* moly disilicide (MoSi2) (I4/mmm), In diffusion via vacancies, substituting for Si, as a complex with a vacant Si site: PBEsol on r2SCAN geometries (remark: the same calculation in r2SCAN missed its lab check; may not be converged with the cell's size) activation energy of diffusion at a fixed vacancy concentration 0.59 eV
* RuTi (Pm-3m), La migration by the vacancy mechanism, on Ti's site, paired with a vacancy of Ti: optB86b-vdW on r2SCAN geometries (remark: the same calculation in r2SCAN missed its lab check; an upper bound) activation energy of diffusion at a fixed vacancy concentration 2.13 eV
* molybdenum mononitride (MoN) (Pnma), Hf diffusion via vacancies, on the Mo site, paired with a V_Mo, axes b < c < a: RPBE on r2SCAN geometries (remark: the same calculation in r2SCAN missed its lab check; the perfect host can distort, which makes this less sure; a structure wasn't relaxed in its final electronic state) activation energy of diffusion at a fixed vacancy concentration 2.46 eV
* platinum dialuminide (PtAl2) (Fm-3m), Be diffusion via vacancies, substituting for Al, as a complex with a vacant Al site: r²SCAN (remark: this method missed its lab check) activation energy of diffusion at a fixed vacancy concentration 0.93 eV
* MoP (P-6m2), Bi migration by the vacancy mechanism, on Mo's site, paired with a vacancy of Mo: optB86b-vdW on r2SCAN geometries (remark: the same calculation in r2SCAN missed its lab check; a structure wasn't relaxed in its final electronic state; a saddle isn't fully relaxed; an upper bound) activation energy of diffusion at a fixed vacancy concentration 3.49 eV
* vanadium aluminium carbide (V2AlC) (P63/mmc), Fe diffusion via vacancies, substituting for Al, as a complex with a vacant Al site: r²SCAN (remark: this method missed its lab check) activation energy of diffusion at a fixed vacancy concentration 1.05 eV
* titanium diboride (TiB2) (P6/mmm), Hf diffusion via vacancies, substituting for Ti, as a complex with a vacant Ti site: PBEsol on r2SCAN geometries (remark: the same calculation in r2SCAN missed its lab check; may not be converged with the cell's size) activation energy of diffusion at a fixed vacancy concentration 6.68 eV
* divanadium nitride (V2N) (P-31m), Hf diffusion via vacancies, V-site substitutional–vacancy pair, vacancy also on the V site: r²SCAN (remark: this method missed its lab check) activation energy of diffusion at a fixed vacancy concentration 2.37 eV
* trimolybdenum silicide (Mo3Si) (Pm-3n), Ir diffusion via vacancies, substituting for Mo, as a complex with a vacant Mo site: PBEsol on r2SCAN geometries (remark: the same calculation in r2SCAN missed its lab check; an upper bound) activation energy of diffusion at a fixed vacancy concentration 2.15 eV
* Ti2AlN (P63/mmc), La diffusion via vacancies, substituting for Al, as a complex with a vacant Al site: r²SCAN (remark: this method missed its lab check) activation energy of diffusion at a fixed vacancy concentration 0.08 eV
* zirconium(IV) carbide (ZrC) (Fm-3m), Pt diffusion via vacancies, substituting for C, as a complex with a vacant C site: PBEsol on r2SCAN geometries (remark: the same calculation in r2SCAN missed its lab check) activation energy of diffusion at a fixed vacancy concentration 3.07 eV
* AuAl2 (Fm-3m), In migration by the vacancy mechanism, on Al's site, paired with a vacancy of Al: optB86b-vdW on r2SCAN geometries (remark: the same calculation in r2SCAN missed its lab check) activation energy of diffusion at a fixed vacancy concentration 0.72 eV
* zirconium disilicide (ZrSi2) (Cmcm), Sn diffusion via vacancies, on Si's site, paired with a Si vacancy, axes c < a < b: r²SCAN (remark: this method missed its lab check) activation energy of diffusion at a fixed vacancy concentration 1.04 eV
* NbN (P-6m2), Cd migration by the vacancy mechanism, on Nb's site, paired with a vacancy of Nb: PBEsol on r2SCAN geometries (remark: the same calculation in r2SCAN missed its lab check) activation energy of diffusion at a fixed vacancy concentration 2.50 eV
* niobium subnitride (Nb2N) (P-31m), Sn diffusion via vacancies, substituting for Nb, as a complex with a vacant Nb site: r²SCAN (remark: this method missed its lab check) activation energy of diffusion at a fixed vacancy concentration 2.86 eV
* trinickel silicide (Ni3Si) (Pm-3m), Pt diffusion via vacancies, substituting for Ni, as a complex with a vacant Ni site: r²SCAN (remark: this method missed its lab check; an upper bound) activation energy of diffusion at a fixed vacancy concentration 1.01 eV
* pentatitanium trisilicide (Ti5Si3) (P63/mcm), vanadium diffusion via vacancies, substituting for Ti, as a complex with a vacant Ti site: RPBE on r2SCAN geometries (remark: the same calculation in r2SCAN missed its lab check) activation energy of diffusion at a fixed vacancy concentration 2.86 eV
* vanadium(III) nitride (VN) (P-6m2), Os diffusion via vacancies, substituting for N, as a complex with a vacant N site: optB86b-vdW on r2SCAN geometries (remark: the same calculation in r2SCAN missed its lab check) activation energy of diffusion at a fixed vacancy concentration 1.87 eV
* RuSi (Pm-3m), Rh migration by the vacancy mechanism, on Ru's site, paired with a vacancy of Ru: PBEsol on r2SCAN geometries (remark: the same calculation in r2SCAN missed its lab check; an upper bound; sensitive to the numerical settings) activation energy of diffusion at a fixed vacancy concentration 3.88 eV
* OsAl (Pm-3m), Ni diffusion via vacancies, substituting for Os, as a complex with a vacant Os site: optB86b-vdW on r2SCAN geometries (remark: the same calculation in r2SCAN missed its lab check; an upper bound) activation energy of diffusion at a fixed vacancy concentration 2.77 eV
* columbium carbide (NbC) (Fm-3m), Rh diffusion via vacancies, substituting for C, as a complex with a vacant C site: PBEsol on r2SCAN geometries (remark: the same calculation in r2SCAN missed its lab check; the ideal crystal is unstable in this method) activation energy of diffusion at a fixed vacancy concentration 2.71 eV
* rhodium monosilicide (RhSi) (Pnma), Mg diffusion via vacancies, substitutional on the Si site, paired with a Si vacancy, b < a < c setting: RPBE on r2SCAN geometries (remark: the same calculation in r2SCAN missed its lab check) activation energy of diffusion at a fixed vacancy concentration 0.72 eV
* tantalum heminitride (Ta2N) (P-31m), Mg diffusion via vacancies, substituting for Ta, as a complex with a vacant Ta site: RPBE on r2SCAN geometries (remark: the same calculation in r2SCAN missed its lab check) activation energy of diffusion at a fixed vacancy concentration 3.60 eV
* TiTaN2 (I41/amd), Fe diffusion via vacancies, alloy with ordered site occupancy, diffusing atom at a N lattice site, forming a pair with a missing N atom: PBEsol on r2SCAN geometries (remark: the same calculation in r2SCAN missed its lab check) activation energy of diffusion at a fixed vacancy concentration 1.64 eV